First-principles data

Compound  System  Functional  Remark  Stable charge across the gap of monoclinic HfO2 [e]
V_O + 2 F near the m-HfO2(001)/a-SiO2 interface  within non-crystalline SiO2, 6.2 Å from interface no. 1  HISS  one site in one model; shallow levels aren't counted  0.00